Calculated properties

[r²SCAN] MgMnB4 (space group No. 65), (021)-oriented surface: surface energy = 2.22 J/m²
[r2SCAN+DMFT at 600 K with a fixed double counting] Mn3Fe2Ge3 (space group No. 193), double counting: fixed, kelvin: 600, wavelength: 532: paramagnet's gap in DMFT's optics = 0.0 eV, reflectance at 532 nm by DMFT = 45 %, absorption coefficient at 532 nm by DMFT = 57.2 per μm, weight of the conductivity under 0.5 eV by DMFT, as a share of the bands' = 95 %, solar absorptance of a metal's flat surface by DMFT = 48 %, daylight transmittance of a metal's 10 nm film by DMFT = 28 %